DFT results

O on Ru(0001) exposed to 30 L O2 at 450 K by r²SCAN (VASP, hop ceiling: 10) → adsorption energy of the last-adsorbed oxygen atoms -2.40 eV, mean adsorption energy of oxygen -2.75 eV